First-principles data

K2MgSn2S6 (space group C2/m); r2SCAN+rVV10; mean on site force constant (K): 36 N/m; mean on site force constant (Mg): 78 N/m; mean on site force constant (Sn): 180 N/m; mean on site force constant (S): 114 N/m
BaPt(BO3)2 (space group #148); r²SCAN; mean on site force constant (Ba): 98 N/m; mean on site force constant (Pt): 709 N/m; mean on site force constant (B): 592 N/m; mean on site force constant (O): 344 N/m